Computed values

| Crystal | Symmetry | Case | Theory | Remark | Result |
|---|---|---|---|---|---|
| Mg4RhPd2Ag | R-3m | neutral Pd vacancy, 32-atom cell, from the pure elements | OFR2 | doubtful: it includes the strain energy of another functional's geometry | defect formation energy 1.55 eV |
| CuAl3 | R-3m | Sn substituting for Al (site 1 of 4), 1 in 24 | PBEsol | - | energy of substitution 0.82 eV |
| MgGa5 | C2/m | neutral Mg-on-Ga antisite (site 1 of 3), 36-atom cell | r2SCAN | - | D(E) averaged from about 0.4 eV below to about 0.4 eV above EF 0.346 states/eV per atom |
| PdSnSe4 | C2/m | N substituting for Se (next to 2 Pd and 1 Sn), 1 in 24 | PET-OMat-S+D3(BJ) (machine-learned potential) | - | energy of substitution 3.16 eV |